Calculated properties

formula & case & theory & remark & BE(Ga 2p3/2) relative to E$_{vac}$ of the surface prior to adsorption (single-line experimental calibration) [eV] \\
\hline
amorphous InGaZnO4 with 6.9 OH per nm² & surface Ga atom (bonded to 4 O, and to N of the adsorbate; 0.8 Å below the adsorbate-free surface's top heavy atom) beside intact adsorbed Zr(NMe2)4, coverage 0.86 per nm² & PBEsol ΔSCF on r2SCAN+rVV10 geometries & its lab check passed, but had no case like this; one small patch, and a learned potential made the glass; the surface is metastable, as it has a lower form; its calibration, in a metal, may not carry over; at best metastable, as a reacted form is lower & 1121.52 \\